Calculated properties

baddeleyite-type HfO2, O_i, charge +1, spin 1/2, about C1 symmetry, nucleus: O with 1 O at 1.38 Å and 3 Hf at 2.17 to 2.34 Å, 1.38 Å from the atom with the most spin / DD-PBE0 on HSE06 geometries / isotropic ¹⁷O hyperfine coupling a: -16.9 MHz / axial ¹⁷O hyperfine coupling b (A∥ = a + 2b): -29.5 MHz / quadrupole coupling eQVzz/h of ¹⁷O: -15.6 MHz / net spin on the atom (in its Voronoi cell): 0.143 electrons
α-quartz SiO2 (P3_221), As_Si–N_O center, charge +1, spin 1/2, about C1 symmetry, nucleus: O with 2 Si at 1.60 to 1.62 Å, 2.67 Å from the atom with the most spin / r²SCAN on HSE06 geometries (remark: in a test radical the isotropic part was over 25% off the all-electron value) / isotropic ¹⁷O hyperfine coupling a: -4.61 MHz / axial ¹⁷O hyperfine coupling b (A∥ = a + 2b): -9.51 MHz